Calculated properties

formula  system  method  remark  result
MgZnO$_2$:F (space group Pmc2₁) with F substituting 3.12% of O, [F_O] = 1.3×10²¹ cm⁻³  ordered alloy, periodic array of neutral dopants, site beside 2 Mg and 2 Zn, at the undoped r2SCAN lattice, site symmetry m, no spin-orbit coupling  HSE06 on r2SCAN geometries  not checked against measurements; another form is close in energy, and other methods may prefer it  root-mean-square matrix element for electron scattering by dopants, multiplied by the cell volume, at wavevector transfer 0.74 Å⁻¹ and 1.26 eV from the band edge 46 eV Å³
hafnium-doped c-SrTiO$_3$ (Pm-3m) (Hf on 12.5% of Ti sites, 2.1×10²¹ Hf atoms per cm³)  periodic dopants in the neutral charge state, lattice vectors of the r2SCAN-relaxed undoped host, spin-orbit effects omitted  HSE06 on r2SCAN geometries  not checked against measurements; forms that distort the whole host were lower  root-mean-square matrix element for electron scattering by dopants, multiplied by the cell volume, at wavevector transfer 0.80 Å⁻¹ and 0.09 eV from the band edge 85 eV Å³
ZnO (space group P6_3mc) doped with 5.9×10²⁰ cm⁻³ of H replacing 1.39% of the O atoms  periodic dopants in the neutral charge state, lattice vectors of the r2SCAN-relaxed undoped host, spin-orbit effects omitted  r²SCAN  not checked against measurements  root-mean-square matrix element for electron scattering by dopants, multiplied by the cell volume, at wavevector transfer 0.40 Å⁻¹ and 0.54 eV from the band edge 130 eV Å³
cubic SrTiO3 (Pm-3m) with Nb on 12.5% of the Ti sites (2.1×10²¹ cm⁻³)  periodic array of neutral dopants, at the undoped r2SCAN lattice, no spin-orbit coupling  HSE06 on r2SCAN geometries  not checked against measurements; forms that distort the whole host were lower  root-mean-square matrix element for electron scattering by dopants, multiplied by the cell volume, at wavevector transfer 0.80 Å⁻¹ and 0.09 eV from the band edge 60 eV Å³
Ga-doped Zn$_2$SnO$_4$ (P$_{4122}$) with 3.12% of the Zn sites substituted (7.7×10²⁰ cm⁻³)  r2SCAN cell dimensions of the dopant-free crystal, periodic neutral dopants on 6-coordinate sites with O ligands, local point group 2, spin-orbit effects excluded  TASK on r2SCAN geometries  not checked against measurements; another form is close in energy, and other methods may prefer it  root-mean-square matrix element for electron scattering by dopants, multiplied by the cell volume, at wavevector transfer 0.63 Å⁻¹ and 1.11 eV from the band edge 54 eV Å³
ZnO (P63mc) with As on 2.78% of the Zn sites (1.2×10²¹ cm⁻³)  periodic array of neutral dopants, at the undoped r2SCAN lattice, site symmetry m, no spin-orbit coupling  HSE06 on r2SCAN geometries  not checked against measurements; another form is close in energy, and other methods may prefer it  root-mean-square matrix element for electron scattering by dopants, multiplied by the cell volume, at wavevector transfer 0.60 Å⁻¹ and 1.05 eV from the band edge 160 eV Å³
AlSb (F-43m) with O on 6.25% of the Sb sites (1.1×10²¹ cm⁻³)  periodic array of neutral dopants, at the undoped r2SCAN+rVV10 lattice, site symmetry 3m, no spin-orbit coupling  LAK on r2SCAN geometries  not checked against measurements  root-mean-square matrix element for electron scattering by dopants, multiplied by the cell volume, at wavevector transfer 1.02 Å⁻¹ and 0.02 eV from the band edge 100 eV Å³
Y-doped β-Ga$_2$O$_3$ (C2/m, 1.67% of Ga sites substituted, 6.3×10²⁰ cm⁻³)  neutral dopants periodically arranged on sites with 6-fold oxygen coordination, undoped lattice constants from r2SCAN, SOC omitted  LAK on r2SCAN geometries  not checked against measurements  root-mean-square matrix element for electron scattering by dopants, multiplied by the cell volume, at wavevector transfer 0.56 Å⁻¹ and 0.92 eV from the band edge 27 eV Å³
F-43m InAs host with antimony incorporated at 3.12% of the arsenic lattice positions (5.6×10²⁰ cm⁻³)  without spin-orbit coupling, r2SCAN+rVV10 cell size and shape kept as before doping, periodically spaced neutral dopants  TASK on r2SCAN geometries  not checked against measurements  root-mean-square matrix element for electron scattering by dopants, multiplied by the cell volume, at wavevector transfer 0.90 Å⁻¹ and 1.27 eV from the band edge 66 eV Å³
InAlP$_2$ (P-4m2) with 1.56% of the P sites occupied by Se (3.4×10²⁰ cm⁻³)  ordered alloy supercell, periodic charge-neutral doping, pristine r2SCAN lattice constants, SOC not included  r²SCAN  not checked against measurements  root-mean-square matrix element for electron scattering by dopants, multiplied by the cell volume, at wavevector transfer 1.11 Å⁻¹ and 0.14 eV from the band edge 95 eV Å³
3C-SiC (F-43m) with Cd on 3.12% of the C sites (1.5×10²¹ cm⁻³)  periodic array of neutral dopants, at the undoped r2SCAN lattice, no spin-orbit coupling  r²SCAN  not checked against measurements; its carriers are neither clearly free nor bound  root-mean-square matrix element for electron scattering by dopants, multiplied by the cell volume, at wavevector transfer 1.44 Å⁻¹ and 0.00 eV from the band edge 90 eV Å³